{"formula": "TaNbRh₂", "sg": "P4/mmm", "xc": "r²SCAN", "shortest Nb–Rh distance [angstrom]": 2.78, "shortest Ta–Rh distance [angstrom]": 2.78}
{"formula": "LiTaO₂F₂", "sg": "P2₁/c", "xc": "r²SCAN", "shortest Ta–O distance [angstrom]": 1.88, "shortest Li–F distance [angstrom]": 1.93, "shortest Ta–F distance [angstrom]": 2.01}